Calculated properties

Compound; Space group; System; Method; Remark; DOS within ~0.2 eV of E_F [states/eV per atom]
(100) ScRhAu2 surface; I4/mmm; 5.8 Å thick layer; HSE12; doubtful; 0.465